Computed values

triclinic V₂NbSr₃O₉ [#1] by PBE+U -> enthalpy of formation -3.05 eV atom⁻¹